Relaxed structures from a DFT study of interstitial N at the Si core of the basal 30° Shockley partial in SiC (P63mc)

They can include metastable forms and reference structures, such as a clean host or a free molecule. Learned potentials proposed many of the starting structures, and made any amorphous part.

The defect in the perfect supercell (C448NSi448, charge +3, net moment 1 μB), relaxed in r2SCAN:
897
Lattice="18.6574 -20.1532 -1.5388 18.6574 20.1532 1.5388 0 0 12.3107" pbc="T T T"
Si 17.758 -17.618 0.005
C 17.766 -15.732 0.003
Si 15.987 -15.109 0.002
Si 21.322 -15.108 0.001
C 15.991 -13.224 0.001
C 21.322 -13.224 0.001
Si 14.214 -12.593 0
Si 19.545 -12.591 0.001
Si 24.877 -12.593 0
C 14.216 -10.7 -0.002
C 19.546 -10.699 0
C 24.876 -10.7 0.001
Si 10.665 -10.08 -0.003
Si 15.993 -10.075 -0.001
Si 21.323 -10.074 0.001
Si 26.653 -10.076 0.001
C 10.664 -8.19 -0.005
C 15.993 -8.188 -0.002
C 21.323 -8.188 0
C 26.652 -8.189 0.001
Si 7.126 -7.574 -0.012
Si 12.443 -7.558 -0.003
Si 17.771 -7.556 -0.001
Si 23.1 -7.556 0.001
Si 28.428 -7.558 0.002
C 7.13 -5.677 -0.017
C 12.441 -5.663 -0.004
C 17.77 -5.662 -0.002
C 23.099 -5.663 0.001
C 28.428 -5.663 0.003
Si 5.371 -5.074 -0.036
Si 10.669 -5.041 -0.007
Si 15.994 -5.038 -0.003
Si 21.322 -5.038 -0.001
Si 26.65 -5.039 0.002
Si 31.976 -5.04 0.004
C 5.409 -3.174 -0.044
C 10.665 -3.152 -0.005
C 15.994 -3.15 -0.003
C 21.322 -3.15 0
C 26.651 -3.151 0.003
C 31.98 -3.151 0.006
Si 8.896 -2.518 -0.007
Si 14.218 -2.519 -0.004
Si 19.546 -2.519 -0.002
Si 24.873 -2.519 0.001
Si 30.199 -2.519 0.004
C 3.557 -0.658 0.001
C 8.886 -0.625 -0.004
C 14.216 -0.625 -0.003
C 19.545 -0.625 -0.002
C 24.875 -0.625 0.001
C 30.203 -0.625 0.004
C 35.531 -0.621 0.007
Si 21.323 -0.002 0
Si 26.65 -0.001 0.002
Si 31.976 0.003 0.005
Si 20.43 -17.623 1.544
C 15.102 -15.736 1.542
C 20.434 -15.736 1.539
Si 18.654 -15.107 1.542
C 13.326 -13.226 1.539
C 18.657 -13.223 1.541
C 23.987 -13.225 1.539
Si 16.879 -12.592 1.539
Si 22.211 -12.591 1.539
C 11.551 -10.702 1.536
C 16.881 -10.699 1.538
C 22.211 -10.7 1.54
Si 13.329 -10.077 1.537
Si 18.658 -10.074 1.539
Si 23.988 -10.075 1.54
C 8 -8.193 1.534
C 13.329 -8.188 1.535
C 18.658 -8.187 1.538
C 23.987 -8.188 1.54
C 29.317 -8.189 1.541
Si 9.78 -7.561 1.534
Si 15.107 -7.556 1.537
Si 20.435 -7.556 1.539
Si 25.764 -7.557 1.541
C 9.775 -5.664 1.533
C 15.105 -5.663 1.536
C 20.435 -5.662 1.538
C 25.764 -5.663 1.541
C 31.093 -5.663 1.543
Si 8.005 -5.043 1.53
Si 13.331 -5.039 1.534
Si 18.658 -5.038 1.537
Si 23.986 -5.038 1.539
Si 29.313 -5.039 1.542
C 7.991 -3.151 1.533
C 13.329 -3.151 1.535
C 18.658 -3.15 1.537
C 23.987 -3.151 1.54
C 29.315 -3.151 1.543
Si 6.229 -2.504 1.527
Si 11.556 -2.519 1.534
Si 16.882 -2.519 1.536
Si 22.21 -2.519 1.538
Si 27.537 -2.519 1.541
Si 32.855 -2.516 1.545
C 6.217 -0.618 1.54
C 11.551 -0.625 1.535
C 16.881 -0.625 1.536
C 22.21 -0.625 1.538
C 27.539 -0.625 1.541
C 32.866 -0.623 1.545
Si 2.659 -0.003 1.549
Si 8.007 0.006 1.536
Si 13.331 0 1.536
Si 18.658 -0.001 1.538
Si 23.987 -0.002 1.54
Si 29.313 0 1.543
Si 34.634 0.01 1.548
C 2.665 1.877 1.54
C 7.997 1.89 1.537
C 13.327 1.888 1.536
C 18.657 1.887 1.537
C 23.987 1.886 1.539
C 29.316 1.888 1.542
C 34.645 1.892 1.544
Si 4.444 2.526 1.538
Si 9.778 2.522 1.536
Si 15.105 2.519 1.537
Si 20.434 2.517 1.538
Si 25.764 2.517 1.54
Si 31.091 2.521 1.543
C 4.44 4.414 1.539
C 9.773 4.415 1.537
C 15.103 4.413 1.537
C 20.434 4.412 1.537
C 25.765 4.412 1.538
C 31.095 4.414 1.541
Si 7.998 5.042 1.537
Si 13.327 5.037 1.537
Si 18.656 5.033 1.536
Si 23.988 5.032 1.536
Si 29.317 5.037 1.539
C 7.996 6.928 1.538
C 13.326 6.926 1.538
C 18.656 6.923 1.537
C 23.989 6.922 1.535
C 29.319 6.925 1.538
Si 16.877 7.55 1.537
Si 22.212 7.546 1.535
Si 11.549 7.558 1.538
Si 27.543 7.553 1.536
C 16.876 9.446 1.538
C 22.213 9.444 1.533
C 27.544 9.449 1.534
C 11.549 9.452 1.54
Si 13.324 10.074 1.54
Si 18.65 10.054 1.535
Si 23.996 10.051 1.528
C 18.646 11.947 1.535
C 24.001 11.944 1.52
C 13.325 11.964 1.541
Si 20.42 12.526 1.503
Si 15.098 12.592 1.54
C 20.415 14.428 1.473
C 15.101 14.49 1.543
Si 18.648 15.098 1.544
Si 16.859 17.641 1.547
Si 18.624 -20.11 1.575
C 18.648 -18.243 1.551
C 0.844 -0.564 1.554
C 18.69 17.006 1.577
C 21.565 16.639 2.662
Si 21.36 14.795 3.006
Si 17.758 -17.616 3.092
C 17.766 -15.73 3.083
Si 15.987 -15.108 3.081
Si 21.322 -15.107 3.08
C 15.991 -13.223 3.079
C 21.322 -13.224 3.079
Si 14.214 -12.593 3.077
Si 19.545 -12.59 3.079
Si 24.876 -12.592 3.078
C 14.216 -10.7 3.076
C 19.546 -10.699 3.078
C 24.876 -10.7 3.078
Si 10.665 -10.079 3.075
Si 15.993 -10.075 3.077
Si 21.323 -10.074 3.079
Si 26.653 -10.076 3.079
C 10.664 -8.189 3.073
C 15.993 -8.188 3.075
C 21.323 -8.188 3.078
C 26.652 -8.188 3.079
Si 7.116 -7.565 3.072
Si 12.443 -7.558 3.074
Si 17.771 -7.556 3.077
Si 23.1 -7.556 3.079
Si 28.428 -7.557 3.08
C 7.105 -5.661 3.069
C 12.44 -5.663 3.073
C 17.77 -5.662 3.076
C 23.099 -5.663 3.078
C 28.428 -5.663 3.081
Si 5.333 -5.055 3.076
Si 10.667 -5.04 3.072
Si 15.994 -5.038 3.074
Si 21.322 -5.038 3.077
Si 26.65 -5.039 3.079
Si 31.976 -5.039 3.082
C 10.662 -3.151 3.071
C 15.994 -3.15 3.075
C 21.323 -3.15 3.077
C 26.651 -3.151 3.08
C 5.284 -3.147 3.053
C 31.978 -3.15 3.085
Si 8.892 -2.517 3.07
Si 14.219 -2.519 3.073
Si 19.546 -2.519 3.075
Si 24.873 -2.519 3.078
Si 30.198 -2.518 3.082
C 3.566 -0.562 3.12
C 8.885 -0.624 3.074
C 14.216 -0.625 3.074
C 19.546 -0.625 3.076
C 24.875 -0.625 3.079
C 30.202 -0.625 3.082
C 35.521 -0.617 3.093
Si 5.358 0.036 3.085
Si 10.668 0.002 3.074
Si 15.994 0 3.075
Si 21.323 -0.001 3.078
Si 26.65 -0.001 3.08
Si 31.974 0.003 3.085
C 5.335 1.905 3.079
C 10.662 1.888 3.075
C 15.992 1.887 3.075
C 21.322 1.887 3.076
C 26.652 1.887 3.079
C 31.981 1.889 3.082
Si 7.117 2.532 3.077
Si 12.441 2.52 3.076
Si 17.769 2.518 3.076
Si 23.099 2.516 3.078
Si 28.428 2.519 3.08
Si 33.754 2.526 3.084
C 7.109 4.419 3.077
C 12.438 4.414 3.076
C 17.768 4.412 3.076
C 23.099 4.411 3.076
C 28.43 4.412 3.079
Si 5.332 5.044 3.078
Si 10.662 5.04 3.076
Si 15.991 5.035 3.076
Si 21.322 5.032 3.075
Si 26.653 5.034 3.077
Si 31.981 5.04 3.079
C 10.661 6.927 3.077
C 15.991 6.924 3.077
C 21.323 6.922 3.075
C 26.655 6.923 3.075
Si 19.545 7.548 3.075
Si 24.879 7.548 3.074
Si 8.884 7.559 3.077
Si 14.213 7.555 3.077
Si 30.207 7.557 3.076
C 19.545 9.447 3.075
C 24.88 9.445 3.072
C 8.883 9.452 3.079
C 14.213 9.451 3.078
Si 10.66 10.076 3.079
Si 15.988 10.07 3.078
Si 21.324 10.054 3.073
Si 26.659 10.068 3.074
C 15.99 11.963 3.078
C 21.327 11.962 3.067
Si 23.135 12.527 3.067
Si 12.434 12.595 3.08
Si 17.762 12.583 3.077
C 23.162 14.43 3.054
C 17.767 14.487 3.078
Si 15.98 15.111 3.082
C 15.984 17.005 3.089
Si 19.295 17.764 3.163
Si 3.607 -2.387 3.319
N 21.039 17.38 3.554
Si 18.643 -20.14 4.635
C 18.652 -18.257 4.626
Si 20.426 -17.615 4.629
C 15.101 -15.736 4.621
C 20.431 -15.73 4.621
Si 18.653 -15.104 4.621
C 13.326 -13.226 4.617
C 18.656 -13.221 4.619
C 23.988 -13.224 4.618
Si 16.879 -12.591 4.617
Si 22.211 -12.591 4.618
C 11.551 -10.702 4.613
C 16.881 -10.699 4.616
C 22.211 -10.7 4.617
Si 13.329 -10.076 4.615
Si 18.658 -10.074 4.617
Si 23.988 -10.075 4.618
C 7.999 -8.19 4.61
C 13.329 -8.188 4.613
C 18.658 -8.187 4.615
C 23.987 -8.188 4.617
C 29.317 -8.189 4.618
Si 9.779 -7.56 4.611
Si 15.107 -7.556 4.614
Si 20.435 -7.556 4.617
Si 25.764 -7.557 4.619
C 9.774 -5.663 4.609
C 15.105 -5.662 4.613
C 20.435 -5.662 4.616
C 25.764 -5.663 4.619
C 31.093 -5.663 4.621
Si 8.002 -5.043 4.609
Si 13.331 -5.039 4.612
Si 18.658 -5.038 4.614
Si 23.986 -5.038 4.617
Si 29.313 -5.039 4.62
C 7.991 -3.152 4.603
C 13.329 -3.15 4.611
C 18.658 -3.15 4.615
C 23.987 -3.151 4.618
C 29.315 -3.151 4.622
Si 6.23 -2.512 4.618
Si 11.555 -2.518 4.609
Si 16.882 -2.519 4.613
Si 22.21 -2.519 4.616
Si 27.537 -2.519 4.619
Si 32.848 -2.516 4.632
C 0.882 -0.609 4.629
C 6.222 -0.621 4.617
C 11.551 -0.625 4.612
C 16.881 -0.625 4.614
C 22.21 -0.625 4.616
C 27.539 -0.625 4.619
C 32.863 -0.623 4.626
Si 8.007 0.006 4.615
Si 13.331 0.001 4.613
Si 18.659 -0.001 4.615
Si 23.987 -0.002 4.618
Si 29.313 0 4.621
Si 34.631 0.01 4.633
C 2.66 1.911 4.628
C 7.997 1.89 4.615
C 13.327 1.888 4.614
C 18.657 1.887 4.615
C 23.987 1.886 4.616
C 29.316 1.888 4.62
C 34.644 1.894 4.625
Si 4.445 2.535 4.622
Si 9.778 2.523 4.615
Si 15.105 2.519 4.615
Si 20.434 2.517 4.616
Si 25.764 2.517 4.618
Si 31.091 2.521 4.621
C 4.442 4.42 4.618
C 9.773 4.415 4.615
C 15.103 4.413 4.615
C 20.433 4.412 4.614
C 25.765 4.412 4.616
C 31.094 4.414 4.619
Si 7.998 5.043 4.616
Si 13.326 5.037 4.615
Si 18.656 5.034 4.614
Si 23.988 5.032 4.614
Si 29.317 5.037 4.617
C 7.996 6.928 4.617
C 13.326 6.926 4.616
C 18.657 6.924 4.615
C 23.989 6.923 4.614
C 29.319 6.925 4.615
Si 22.211 7.547 4.613
Si 11.549 7.558 4.616
Si 16.878 7.553 4.615
Si 27.543 7.553 4.614
C 22.213 9.447 4.612
C 27.544 9.449 4.613
C 11.549 9.452 4.617
C 16.879 9.45 4.616
Si 13.324 10.074 4.618
Si 18.654 10.064 4.616
Si 23.995 10.054 4.615
C 23.997 11.947 4.617
C 13.325 11.964 4.618
C 18.655 11.961 4.615
Si 15.098 12.592 4.619
Si 20.427 12.567 4.622
C 15.101 14.49 4.621
C 20.442 14.495 4.592
Si 18.642 15.108 4.613
Si 2.65 0.044 4.656
C 18.594 17.008 4.675
Si 16.814 17.644 4.654
C 10.664 -8.19 6.15
Si 7.113 -7.563 6.149
C 7.109 -5.664 6.146
Si 5.338 -5.045 6.149
Si 10.667 -5.04 6.148
C 10.663 -3.151 6.146
C 5.329 -3.149 6.149
Si 8.892 -2.517 6.146
Si 14.219 -2.519 6.15
C 21.324 11.96 6.15
C 23.1 14.486 6.145
Si 17.761 -17.624 6.163
C 17.766 -15.735 6.16
Si 15.988 -15.11 6.159
Si 21.322 -15.107 6.159
C 15.991 -13.224 6.157
C 21.322 -13.223 6.158
Si 14.214 -12.594 6.155
Si 19.545 -12.59 6.157
Si 24.877 -12.592 6.156
C 14.216 -10.7 6.153
C 19.546 -10.698 6.156
C 24.876 -10.7 6.156
Si 10.665 -10.079 6.152
Si 15.994 -10.075 6.155
Si 21.323 -10.074 6.157
Si 26.653 -10.076 6.157
C 15.993 -8.188 6.153
C 21.323 -8.188 6.155
C 26.652 -8.188 6.157
Si 12.443 -7.558 6.151
Si 17.771 -7.556 6.155
Si 23.1 -7.556 6.157
Si 28.428 -7.558 6.158
C 12.441 -5.663 6.15
C 17.77 -5.662 6.153
C 23.099 -5.663 6.156
C 28.428 -5.663 6.159
Si 15.995 -5.038 6.152
Si 21.322 -5.038 6.154
Si 26.65 -5.039 6.157
Si 31.976 -5.04 6.161
C 15.994 -3.15 6.152
C 21.323 -3.15 6.155
C 26.651 -3.151 6.159
C 31.974 -3.151 6.168
Si 3.559 -2.509 6.2
Si 19.546 -2.519 6.153
Si 24.873 -2.519 6.156
Si 30.196 -2.519 6.163
C 3.552 -0.617 6.169
C 8.887 -0.624 6.151
C 14.217 -0.625 6.151
C 19.545 -0.625 6.154
C 24.875 -0.625 6.156
C 30.202 -0.625 6.161
C 35.531 -0.621 6.166
Si 5.335 0.011 6.16
Si 10.668 0.002 6.152
Si 15.995 0 6.153
Si 21.323 -0.002 6.155
Si 26.65 -0.001 6.158
Si 31.973 0.003 6.164
C 5.33 1.892 6.156
C 10.662 1.888 6.153
C 15.992 1.888 6.153
C 21.322 1.887 6.154
C 26.651 1.887 6.157
C 31.98 1.89 6.161
Si 7.112 2.526 6.155
Si 12.441 2.52 6.153
Si 17.769 2.518 6.154
Si 23.099 2.517 6.155
Si 28.427 2.519 6.158
Si 33.753 2.526 6.163
C 7.107 4.416 6.154
C 12.438 4.414 6.154
C 17.768 4.413 6.153
C 23.099 4.411 6.154
C 28.43 4.413 6.156
Si 5.332 5.045 6.157
Si 10.662 5.039 6.154
Si 15.991 5.036 6.153
Si 21.322 5.033 6.153
Si 26.653 5.034 6.154
Si 31.98 5.04 6.157
C 10.661 6.927 6.155
C 15.991 6.925 6.154
C 21.322 6.923 6.152
C 26.655 6.923 6.153
Si 24.879 7.549 6.153
Si 8.884 7.56 6.155
Si 14.213 7.556 6.154
Si 19.545 7.551 6.153
Si 30.207 7.557 6.154
C 19.546 9.449 6.153
C 24.881 9.445 6.153
C 8.883 9.453 6.156
C 14.214 9.452 6.156
Si 10.66 10.076 6.157
Si 15.989 10.072 6.156
Si 21.323 10.062 6.152
Si 26.658 10.07 6.151
C 15.99 11.964 6.156
Si 12.435 12.595 6.158
Si 17.763 12.59 6.158
Si 23.103 12.581 6.151
C 17.77 14.491 6.154
Si 15.981 15.11 6.162
Si 21.331 15.106 6.152
C 15.966 17.001 6.183
C 21.304 17.007 6.221
Si 19.516 17.655 6.201
Si 18.647 -20.144 7.7
C 18.654 -18.261 7.701
Si 20.43 -17.625 7.699
C 15.101 -15.737 7.698
C 20.433 -15.736 7.698
Si 18.655 -15.107 7.697
C 13.327 -13.226 7.694
C 18.657 -13.223 7.696
C 23.988 -13.226 7.695
Si 16.879 -12.591 7.695
Si 22.211 -12.591 7.695
C 11.552 -10.702 7.69
C 16.881 -10.699 7.694
C 22.211 -10.7 7.695
Si 13.329 -10.077 7.692
Si 18.658 -10.074 7.695
Si 23.988 -10.075 7.696
C 8 -8.192 7.686
C 13.329 -8.189 7.69
C 18.658 -8.187 7.693
C 23.987 -8.188 7.695
C 29.317 -8.189 7.696
Si 9.779 -7.561 7.688
Si 15.107 -7.557 7.692
Si 20.435 -7.556 7.695
Si 25.764 -7.557 7.696
C 9.777 -5.665 7.687
C 15.106 -5.663 7.691
C 20.435 -5.662 7.694
C 25.764 -5.663 7.696
C 31.093 -5.664 7.699
Si 8.006 -5.043 7.684
Si 13.332 -5.039 7.688
Si 18.658 -5.038 7.692
Si 23.986 -5.038 7.695
Si 29.313 -5.039 7.698
C 8.004 -3.152 7.683
C 13.331 -3.151 7.688
C 18.658 -3.15 7.692
C 23.987 -3.151 7.695
C 29.314 -3.151 7.701
Si 6.237 -2.516 7.681
Si 11.559 -2.518 7.685
Si 16.882 -2.519 7.691
Si 22.21 -2.519 7.693
Si 27.536 -2.519 7.698
Si 32.862 -2.517 7.704
C 0.886 -0.621 7.705
C 6.223 -0.624 7.691
C 11.553 -0.625 7.689
C 16.881 -0.625 7.691
C 22.21 -0.625 7.694
C 27.538 -0.625 7.697
C 32.867 -0.624 7.701
Si 2.659 0.014 7.704
Si 8.005 0.004 7.69
Si 13.332 0.001 7.691
Si 18.658 -0.001 7.693
Si 23.987 -0.002 7.695
Si 29.313 0 7.699
Si 34.639 0.006 7.704
C 2.663 1.895 7.7
C 7.997 1.889 7.692
C 13.328 1.888 7.691
C 18.657 1.887 7.692
C 23.987 1.886 7.694
C 29.316 1.888 7.697
C 34.645 1.891 7.701
Si 4.442 2.528 7.696
Si 9.777 2.522 7.692
Si 15.105 2.519 7.692
Si 20.434 2.517 7.693
Si 25.764 2.517 7.695
Si 31.09 2.521 7.699
C 4.441 4.417 7.695
C 9.773 4.414 7.693
C 15.103 4.413 7.692
C 20.433 4.412 7.692
C 25.765 4.412 7.694
C 31.094 4.414 7.697
Si 7.998 5.041 7.693
Si 13.327 5.038 7.692
Si 18.656 5.034 7.692
Si 23.987 5.033 7.692
Si 29.317 5.037 7.694
C 7.995 6.927 7.695
C 13.326 6.926 7.694
C 18.657 6.924 7.692
C 23.988 6.922 7.691
C 29.319 6.926 7.693
Si 22.212 7.549 7.69
Si 11.549 7.558 7.694
Si 16.879 7.554 7.693
Si 27.543 7.554 7.691
C 22.213 9.447 7.688
C 27.545 9.45 7.689
C 11.549 9.452 7.695
C 16.88 9.451 7.694
Si 13.324 10.074 7.695
Si 18.655 10.069 7.693
Si 23.992 10.066 7.689
C 13.325 11.964 7.696
C 18.656 11.963 7.692
C 23.991 11.96 7.686
Si 15.098 12.592 7.697
Si 20.43 12.586 7.688
C 15.101 14.488 7.7
C 20.431 14.488 7.677
Si 18.65 15.111 7.697
C 18.642 17.004 7.718
Si 16.861 17.639 7.714
Si 17.759 -17.619 9.233
C 17.766 -15.732 9.235
Si 15.987 -15.109 9.235
Si 21.322 -15.109 9.235
C 15.991 -13.224 9.234
C 21.322 -13.225 9.235
Si 14.214 -12.593 9.232
Si 19.545 -12.591 9.234
Si 24.877 -12.593 9.233
C 14.216 -10.7 9.231
C 19.546 -10.699 9.233
C 24.876 -10.701 9.234
Si 10.666 -10.08 9.229
Si 15.993 -10.075 9.232
Si 21.323 -10.074 9.234
Si 26.653 -10.076 9.235
C 10.666 -8.191 9.226
C 15.993 -8.188 9.231
C 21.323 -8.188 9.233
C 26.652 -8.189 9.234
Si 7.116 -7.566 9.223
Si 12.444 -7.559 9.228
Si 17.771 -7.556 9.232
Si 23.1 -7.556 9.234
Si 28.428 -7.558 9.236
C 7.114 -5.667 9.222
C 12.444 -5.664 9.227
C 17.77 -5.662 9.231
C 23.099 -5.663 9.234
C 28.428 -5.664 9.236
Si 5.344 -5.048 9.213
Si 10.673 -5.042 9.223
Si 15.994 -5.038 9.229
Si 21.322 -5.038 9.232
Si 26.65 -5.039 9.235
Si 31.978 -5.04 9.238
C 5.341 -3.153 9.215
C 10.673 -3.152 9.223
C 15.993 -3.151 9.23
C 21.322 -3.15 9.233
C 26.65 -3.151 9.236
C 31.982 -3.151 9.242
Si 3.569 -2.514 9.185
Si 8.908 -2.517 9.215
Si 14.218 -2.519 9.228
Si 19.545 -2.519 9.231
Si 24.873 -2.519 9.234
Si 30.2 -2.519 9.239
C 3.556 -0.625 9.235
C 8.889 -0.625 9.227
C 14.216 -0.625 9.229
C 19.545 -0.625 9.231
C 24.874 -0.626 9.234
C 30.203 -0.625 9.238
C 35.534 -0.623 9.242
Si 5.338 0.008 9.228
Si 10.669 0.002 9.228
Si 15.994 -0.001 9.231
Si 21.322 -0.002 9.233
Si 26.65 -0.001 9.236
Si 31.976 0.002 9.239
C 5.331 1.889 9.232
C 10.663 1.888 9.23
C 15.992 1.887 9.23
C 21.322 1.886 9.232
C 26.651 1.887 9.234
C 31.98 1.889 9.238
Si 7.112 2.524 9.231
Si 12.441 2.52 9.231
Si 17.769 2.518 9.231
Si 23.099 2.516 9.233
Si 28.427 2.519 9.236
Si 33.753 2.525 9.238
C 7.107 4.415 9.232
C 12.438 4.414 9.231
C 17.768 4.412 9.231
C 23.099 4.411 9.231
C 28.43 4.413 9.234
Si 5.332 5.043 9.233
Si 10.662 5.039 9.231
Si 15.991 5.036 9.23
Si 21.322 5.032 9.23
Si 26.653 5.035 9.232
Si 31.981 5.04 9.235
C 10.661 6.926 9.233
C 15.991 6.925 9.232
C 21.322 6.922 9.229
C 26.654 6.924 9.23
Si 8.884 7.559 9.233
Si 14.213 7.556 9.232
Si 19.545 7.551 9.23
Si 24.878 7.55 9.229
Si 30.208 7.557 9.231
C 19.546 9.449 9.23
C 24.88 9.447 9.226
C 8.883 9.452 9.234
C 14.214 9.451 9.233
Si 10.66 10.076 9.235
Si 15.989 10.072 9.233
Si 21.323 10.064 9.226
Si 26.658 10.07 9.227
C 15.99 11.963 9.234
C 21.325 11.958 9.222
Si 12.434 12.594 9.236
Si 17.763 12.59 9.232
Si 23.102 12.585 9.223
C 17.766 14.49 9.235
C 23.1 14.486 9.221
Si 15.984 15.112 9.238
Si 21.323 15.102 9.217
C 15.985 17.002 9.248
C 21.312 16.995 9.233
Si 19.535 17.64 9.25
Si 6.278 -2.515 10.724
C 20.43 14.476 10.747
Si 18.631 -20.117 10.761
C 18.651 -18.247 10.774
Si 20.431 -17.626 10.774
C 15.102 -15.737 10.775
C 20.434 -15.738 10.775
Si 18.655 -15.108 10.774
C 13.327 -13.226 10.772
C 18.657 -13.224 10.773
C 23.987 -13.226 10.773
Si 16.879 -12.592 10.772
Si 22.211 -12.592 10.772
C 11.551 -10.702 10.768
C 16.881 -10.7 10.771
C 22.211 -10.7 10.773
Si 13.329 -10.077 10.77
Si 18.658 -10.074 10.772
Si 23.988 -10.075 10.773
C 8.004 -8.196 10.761
C 13.329 -8.189 10.768
C 18.658 -8.188 10.771
C 23.987 -8.188 10.773
C 29.317 -8.189 10.774
Si 9.783 -7.563 10.764
Si 15.107 -7.557 10.77
Si 20.435 -7.556 10.772
Si 25.764 -7.557 10.774
C 9.784 -5.667 10.762
C 15.106 -5.663 10.769
C 20.434 -5.662 10.771
C 25.763 -5.663 10.774
C 31.093 -5.664 10.776
Si 8.018 -5.048 10.754
Si 13.331 -5.039 10.767
Si 18.658 -5.038 10.77
Si 23.986 -5.038 10.772
Si 29.313 -5.039 10.775
C 8.026 -3.157 10.753
C 13.329 -3.151 10.768
C 18.658 -3.15 10.77
C 23.986 -3.151 10.773
C 29.315 -3.151 10.777
Si 11.557 -2.519 10.766
Si 16.881 -2.519 10.769
Si 22.209 -2.519 10.771
Si 27.537 -2.519 10.774
Si 32.864 -2.517 10.78
C 0.886 -0.617 10.784
C 6.226 -0.626 10.766
C 11.552 -0.625 10.768
C 16.881 -0.625 10.769
C 22.21 -0.625 10.771
C 27.539 -0.625 10.774
C 32.868 -0.624 10.778
Si 2.659 0.01 10.767
Si 8.009 0.006 10.766
Si 13.331 0 10.769
Si 18.658 -0.001 10.771
Si 23.986 -0.002 10.773
Si 29.313 0 10.776
Si 34.637 0.006 10.775
C 2.666 1.887 10.777
C 7.997 1.889 10.769
C 13.327 1.888 10.769
C 18.657 1.887 10.77
C 23.987 1.886 10.772
C 29.316 1.888 10.775
C 34.646 1.891 10.777
Si 4.444 2.526 10.77
Si 9.778 2.522 10.77
Si 15.105 2.519 10.77
Si 20.434 2.517 10.771
Si 25.764 2.517 10.773
Si 31.091 2.521 10.776
C 4.441 4.414 10.772
C 9.773 4.414 10.77
C 15.103 4.413 10.77
C 20.433 4.412 10.769
C 25.765 4.411 10.771
C 31.094 4.414 10.774
Si 7.997 5.04 10.77
Si 13.327 5.037 10.77
Si 18.656 5.033 10.769
Si 23.988 5.032 10.769
Si 29.317 5.037 10.772
C 7.995 6.926 10.772
C 13.326 6.926 10.771
C 18.656 6.923 10.769
C 23.989 6.921 10.768
C 29.32 6.925 10.771
Si 22.213 7.546 10.766
Si 11.549 7.558 10.771
Si 16.878 7.553 10.77
Si 27.544 7.553 10.768
C 16.879 9.449 10.771
C 22.215 9.443 10.762
C 27.545 9.448 10.765
C 11.549 9.452 10.773
Si 13.324 10.074 10.773
Si 18.654 10.066 10.769
Si 23.993 10.063 10.763
C 13.325 11.964 10.774
C 18.655 11.96 10.77
C 23.993 11.957 10.76
Si 15.098 12.592 10.773
Si 20.43 12.577 10.755
C 15.102 14.489 10.777
Si 18.652 15.109 10.771
C 18.655 17.002 10.792
Si 16.872 17.637 10.782
Si 3.709 -2.502 12.061
C 21.319 16.979 12.24
Si 5.347 0.009 12.308
Si 10.668 0.002 12.307
Si 15.994 -0.001 12.308
C 5.329 1.886 12.309
C 10.662 1.888 12.308
C 15.992 1.887 12.308
C 21.322 1.887 12.309
C 26.652 1.887 12.312
C 31.981 1.889 12.315
Si 7.113 2.524 12.309
Si 12.441 2.52 12.309
Si 17.769 2.518 12.309
Si 23.099 2.516 12.311
Si 28.428 2.519 12.313
Si 33.754 2.525 12.315
C 7.106 4.414 12.31
C 12.438 4.414 12.309
C 17.768 4.412 12.308
C 23.099 4.411 12.309
C 28.43 4.412 12.311
Si 5.331 5.042 12.31
Si 10.662 5.039 12.309
Si 15.991 5.035 12.308
Si 21.322 5.032 12.307
Si 26.653 5.034 12.309
Si 31.981 5.04 12.312
C 10.661 6.927 12.31
C 15.991 6.924 12.309
C 21.323 6.922 12.307
C 26.655 6.923 12.308
Si 19.544 7.547 12.307
Si 24.879 7.547 12.305
Si 8.884 7.559 12.31
Si 14.213 7.555 12.309
Si 30.207 7.557 12.309
C 19.545 9.445 12.307
C 24.881 9.443 12.301
C 8.883 9.452 12.311
C 14.213 9.451 12.311
Si 10.66 10.076 12.312
Si 15.988 10.071 12.31
Si 21.325 10.051 12.299
Si 26.66 10.067 12.303
C 21.329 11.943 12.29
C 15.99 11.963 12.311
Si 12.434 12.594 12.313
Si 17.762 12.587 12.307
Si 23.107 12.572 12.295
C 17.769 14.492 12.315
C 23.106 14.477 12.294
Si 15.984 15.11 12.315
Si 21.331 15.078 12.263
C 15.995 17.001 12.322
Si 19.546 17.65 12.315
